Simulation summary

Compound & Case & Theory & Lowest Wiberg bond order from Cd to the ligand's ring N & Highest Wiberg bond order from Cd to the ligand's ring N & Lowest Wiberg bond order from Cd to water & Highest Wiberg bond order from Cd to water \\
\hline
aqueous [Cd(C3H4N2)2(H2O)4]²⁺ & octahedral, singlet, ligand bound by 2 ring N, protonated at ring N ×2; ligand, in any protonation state: pyrazole & ωB97M-V/SMD//B3LYP-D4 with no outer waters & 0.16 & 0.17 & 0.08 & 0.10 \\